Computed values

NbPtB (space group Cmcm)
functional: r2SCAN meta-GGA
dNN(B–B): 1.80 Å
Pt–B nearest-neighbor distance: 2.30 Å
Nb–B nearest-neighbor distance: 2.43 Å

Dy₃Cu₄Sn₄ (space group Immm)
functional: r2SCAN meta-GGA
dNN(Cu–Cu): 2.58 Å
Cu–Sn nearest-neighbor distance: 2.61 Å
Dy–Sn nearest-neighbor distance: 3.03 Å